First-principles data

reaction TaCl₅(g) + SiH₂Cl₂(g) → Ta(SiHCl₂)Cl₄(g) + HCl(g)
functional: ωB97X-D3(BJ)
activation entropy at 298 K and 1 bar relative to the separated reactants on the singlet surface: -162.5 J/(mol K)
ZPVE term in the enthalpy barrier for the singlet channel with respect to infinitely separated reactants: -5.1 kJ/mol

gas-phase oxidative addition RhCp + CH3OH → RhH(CH3O)Cp
functional: ωB97X-D3(BJ)
activation entropy at 298 K and 1 bar relative to the separated reactants on the singlet surface: -172.3 J/(mol K)
ZPVE term in the enthalpy barrier for the singlet channel with respect to infinitely separated reactants: -6.9 kJ/mol

gas-phase reaction Hf(MeCp)2(CH3)2 + SiH3OH → Hf(OSiH3)(MeCp)2(CH3) + CH4, second reactant: a molecular model of a lone silanol, in its smallest model; surface modeled: silica
functional: ωB97X-D3(BJ)
activation entropy at 298 K and 1 bar relative to the separated reactants on the singlet surface: -191.2 J/(mol K)
ZPVE term in the enthalpy barrier for the singlet channel with respect to infinitely separated reactants: 4.7 kJ/mol

the gas-phase oxidative addition Ir(CH2CHCH2)(CO)2 + NH3 → IrH(CH2CHCH2)(NH2)(CO)2
functional: ωB97X-D3(BJ)
activation entropy at 298 K and 1 bar relative to the separated reactants on the singlet surface: -148.8 J/(mol K)
ZPVE term in the enthalpy barrier for the singlet channel with respect to infinitely separated reactants: -2.1 kJ/mol

vapor-phase conversion of WF₆ and Si₂H₆ into WHF₅ and SiH₃SiH₂F by exchange of ligands
functional: ωB97X-D3(BJ)
activation entropy at 298 K and 1 bar relative to the separated reactants on the singlet surface: -147.7 J/(mol K)
ZPVE term in the enthalpy barrier for the singlet channel with respect to infinitely separated reactants: 8.2 kJ/mol

gas-phase oxidative addition Ru(dmbd)(CO)2 + CH3OH → RuH(CH3O)(dmbd)(CO)2, dmbd: 2,3-dimethylbutadiene
functional: ωB97X-D3(BJ)
activation entropy at 298 K and 1 bar relative to the separated reactants on the singlet surface: -179.7 J/(mol K)
ZPVE term in the enthalpy barrier for the singlet channel with respect to infinitely separated reactants: -6.7 kJ/mol

the gas-phase silylation Pt(CH2CHCH2)2 + SiH4 → Pt(CH2CHCH2)(SiH3) + CH3CHCH2
functional: ωB97X-D3(BJ)
activation entropy at 298 K and 1 bar relative to the separated reactants on the singlet surface: -111.6 J/(mol K)
ZPVE term in the enthalpy barrier for the singlet channel with respect to infinitely separated reactants: 1.4 kJ/mol

gas-phase ligand exchange SiH3N(CH3)2 + Al(C2H5)3 → SiH3CH2CH3 + Al(N(CH3)2)(C2H5)2
functional: ωB97X-D3(BJ)
activation entropy at 298 K and 1 bar relative to the separated reactants on the singlet surface: -222.8 J/(mol K)
ZPVE term in the enthalpy barrier for the singlet channel with respect to infinitely separated reactants: 14.2 kJ/mol

vapor-phase conversion of SnCl₄ and SiH₂Cl₂ into SnHCl₃ and SiHCl₃ by exchange of ligands
functional: ωB97X-D3(BJ)
activation entropy at 298 K and 1 bar relative to the separated reactants on the singlet surface: -166.1 J/(mol K)
ZPVE term in the enthalpy barrier for the singlet channel with respect to infinitely separated reactants: 3.5 kJ/mol

vapor-phase conversion of SiCl(CH₃)₃ and AlCl₃ into SiCl₂(CH₃)₂ and Al(CH₃)Cl₂ by exchange of ligands
functional: ωB97X-D3(BJ)
activation entropy at 298 K and 1 bar relative to the separated reactants on the singlet surface: -174.2 J/(mol K)
ZPVE term in the enthalpy barrier for the singlet channel with respect to infinitely separated reactants: 3.1 kJ/mol

gas-phase ligand exchange Pt(MeCp)(CH3)3 + SiH2Cl2 → Pt(MeCp)(CH3)2Cl + SiH2ClCH3
functional: ωB97X-D3(BJ)
activation entropy at 298 K and 1 bar relative to the separated reactants on the singlet surface: -195.1 J/(mol K)
ZPVE term in the enthalpy barrier for the singlet channel with respect to infinitely separated reactants: 3.9 kJ/mol

gas-phase silylation Ni(tmeda)Cl2 + Si2H6 → Ni(tmeda)(SiH3)Cl + SiH3Cl, tmeda: tetramethylethylenediamine
functional: ωB97X-D3(BJ)
activation entropy at 298 K and 1 bar relative to the separated reactants on the singlet surface: -189.1 J/(mol K)
ZPVE term in the enthalpy barrier for the singlet channel with respect to infinitely separated reactants: 6.5 kJ/mol

the gas-phase ligand exchange NbF5 + Si2H6 → NbHF4 + SiH3SiH2F
functional: ωB97X-D3(BJ)
activation entropy at 298 K and 1 bar relative to the separated reactants on the singlet surface: -154.4 J/(mol K)
ZPVE term in the enthalpy barrier for the singlet channel with respect to infinitely separated reactants: 6.4 kJ/mol

addition reaction MoO₂Br₂ + BCl₃ → MoO(BCl₂O)Br₂Cl in the gas phase
functional: ωB97X-D3(BJ)
activation entropy at 298 K and 1 bar relative to the separated reactants on the singlet surface: -178.6 J/(mol K)
ZPVE term in the enthalpy barrier for the singlet channel with respect to infinitely separated reactants: 2.4 kJ/mol

the gas-phase ligand exchange MoF6 + Si2H6 → MoHF5 + SiH3SiH2F
functional: ωB97X-D3(BJ)
activation entropy at 298 K and 1 bar relative to the separated reactants on the singlet surface: -150.9 J/(mol K)
ZPVE term in the enthalpy barrier for the singlet channel with respect to infinitely separated reactants: 8.5 kJ/mol

protonolysis reaction Ni(CH₂CHCH₂)₂(g) + HCOOH(g) → Ni(CH₂CHCH₂)(HCOO)(g) + CH₃CHCH₂(g)
functional: ωB97X-D3(BJ)
activation entropy at 298 K and 1 bar relative to the separated reactants on the singlet surface: -170.7 J/(mol K)
ZPVE term in the enthalpy barrier for the singlet channel with respect to infinitely separated reactants: -6.3 kJ/mol

the gas-phase protolysis Rh(CH2CHCH2)3 + HCOOH → Rh(CH2CHCH2)2(HCOO) + CH3CHCH2
functional: ωB97X-D3(BJ)
activation entropy at 298 K and 1 bar relative to the separated reactants on the singlet surface: -174.4 J/(mol K)
ZPVE term in the enthalpy barrier for the singlet channel with respect to infinitely separated reactants: -7.5 kJ/mol

the gas-phase protolysis Ni(CH2CHCH2)Cp + CH3OH → Ni(CH3O)Cp + CH3CHCH2
functional: ωB97X-D3(BJ)
activation entropy ΔS‡ at 298 K and 1 bar (triplet pathway, relative to isolated reactants): -132.9 J/(mol K)
zero-point component of ΔH‡ for the S = 1 pathway vs. separated reactants: -12.7 kJ/mol

the gas-phase oxidative addition MoI4 + NH3 → MoH(NH2)I4
functional: ωB97X-D3(BJ)
activation entropy at 298 K and 1 bar relative to the separated reactants on the singlet surface: -152.0 J/(mol K)
ZPVE term in the enthalpy barrier for the singlet channel with respect to infinitely separated reactants: -0.5 kJ/mol

the gas-phase protolysis WH2Cp2 + N2H4 → WH2(NH2NH)Cp + CpH
functional: ωB97X-D3(BJ)
activation entropy at 298 K and 1 bar relative to the separated reactants on the singlet surface: -164.6 J/(mol K)
ZPVE term in the enthalpy barrier for the singlet channel with respect to infinitely separated reactants: -9.8 kJ/mol

the gas-phase silylation Al(CH3)2Cl + Si2H6 → Al(SiH3)(CH3)2 + SiH3Cl
functional: ωB97X-D3(BJ)
activation entropy at 298 K and 1 bar relative to the separated reactants on the singlet surface: -171.5 J/(mol K)
ZPVE term in the enthalpy barrier for the singlet channel with respect to infinitely separated reactants: 7.0 kJ/mol

bimolecular oxidative-addition reaction between PtCl₂(CO)(g) and Si₂H₆(g) producing Pt(SiH₃)₂Cl₂(CO)(g)
functional: ωB97X-D3(BJ)
activation entropy at 298 K and 1 bar relative to the separated reactants on the singlet surface: -170.9 J/(mol K)
ZPVE term in the enthalpy barrier for the singlet channel with respect to infinitely separated reactants: 3.9 kJ/mol

gas-phase reaction MoO2Br2 + cyclo[OSiH2OSiH2] → MoO2(OSiH2OSiH2Br)Br, second reactant: a molecular model of a siloxane ring of two Si; surface modeled: silica
functional: ωB97X-D3(BJ)
activation entropy at 298 K and 1 bar relative to the separated reactants on the singlet surface: -172.0 J/(mol K)
ZPVE term in the enthalpy barrier for the singlet channel with respect to infinitely separated reactants: 3.2 kJ/mol

the gas-phase reaction MoOF4 + Si(OH)3(Si(OH)3) → MoO(Si(OH)3)F3 + SiF(OH)3, second reactant: a molecular model of an oxygen vacancy, which is an Si-Si bond; surface modeled: silica
functional: ωB97X-D3(BJ) (ωB97X-V for some structures)
remark: another of the model's groups binds in the highest saddle, which may lie too low
activation entropy at 298 K and 1 bar relative to the separated reactants on the singlet surface: -203.5 J/(mol K)
ZPVE term in the enthalpy barrier for the singlet channel with respect to infinitely separated reactants: 6.6 kJ/mol

the gas-phase oxidative addition MoCp(CO)(NO) + CH3OH → MoH(CH3O)Cp(CO)(NO)
functional: ωB97X-D3(BJ) (ωB97X-V for some structures)
activation entropy at 298 K and 1 bar relative to the separated reactants on the singlet surface: -175.5 J/(mol K)
ZPVE term in the enthalpy barrier for the singlet channel with respect to infinitely separated reactants: -6.4 kJ/mol

gas-phase reaction MoCl5 + SiH(OSiH3)3 → MoHCl4 + SiCl(OSiH3)3, second reactant: a molecular model of a hydride; surface modeled: silica
functional: ωB97X-D3(BJ)
entropy of activation at 298 K with respect to the free reactants (doublet channel, 1 bar standard state): -206.8 J/(mol K)
ΔZPVE from the separated reactants to the doublet TS: 4.3 kJ/mol

gas-phase reaction Ru(C2H5)Cp(CO)2 + Si(OH)(CH3)(OSiH3)2 → Ru(OSi(CH3)(OSiH3)2)Cp(CO)2 + C2H6, second reactant: a molecular model of a silanol beside a methyl; surface modeled: a low-k organosilicate
functional: ωB97X-D3(BJ)
activation entropy at 298 K and 1 bar relative to the separated reactants on the singlet surface: -206.0 J/(mol K)
ZPVE term in the enthalpy barrier for the singlet channel with respect to infinitely separated reactants: -10.3 kJ/mol

the gas-phase protolysis Mo(CH2CHCH2)Cp(CO)2 + CH3OH → Mo(CH3O)Cp(CO)2 + CH3CHCH2
functional: ωB97X-D3(BJ)
activation entropy at 298 K and 1 bar relative to the separated reactants on the singlet surface: -165.2 J/(mol K)
ZPVE term in the enthalpy barrier for the singlet channel with respect to infinitely separated reactants: -9.6 kJ/mol

the gas-phase protolysis MoO2I2 + HCOOH → MoO2(HCOO)I + HI
functional: ωB97X-D3(BJ)
activation entropy at 298 K and 1 bar relative to the separated reactants on the singlet surface: -166.2 J/(mol K)
ZPVE term in the enthalpy barrier for the singlet channel with respect to infinitely separated reactants: -10.9 kJ/mol

gas-phase abstraction pathway from PtCl₂(CO)₂ + SiCl₃ to PtCl(CO)₂ + SiCl₄
functional: ωB97X-D3(BJ)
entropy of activation at 298 K with respect to the free reactants (doublet channel, 1 bar standard state): -173.5 J/(mol K)
ΔZPVE from the separated reactants to the doublet TS: -0.7 kJ/mol

the gas-phase abstraction Zn(CH3)2 + OH → Zn(CH2)(CH3) + H2O
functional: ωB97X-D3(BJ)
entropy of activation at 298 K with respect to the free reactants (doublet channel, 1 bar standard state): -120.7 J/(mol K)
ΔZPVE from the separated reactants to the doublet TS: -4.8 kJ/mol

reaction Si(CH₃)₄(g) + SiH₄(g) → CH₃Si(CH₃)₂SiH₃(g) + CH₄(g)
functional: ωB97X-D3(BJ)
activation entropy at 298 K and 1 bar relative to the separated reactants on the singlet surface: -119.9 J/(mol K)
ZPVE term in the enthalpy barrier for the singlet channel with respect to infinitely separated reactants: -0.8 kJ/mol